Computed values

1. diamond cubic Si (Fd-3m), Zn on Si's site next to interstitial Cr, charge +1, spin 3/2, about C3v symmetry, nucleus: Si with 3 Si at 2.36 Å, 1 Zn at 2.55 Å and 1 Cr at 2.61 Å, 2.61 Å from the atom with the most spin, mean of 3 alike: HSE06 (remark: may be spin-contaminated) net spin on the atom (in its Voronoi cell) -0.111 electrons, net s spin on the atom (in its PAW sphere) -0.011 electrons, net p spin on the atom (in its PAW sphere) -0.056 electrons, net d spin on the atom (in its PAW sphere) 0.002 electrons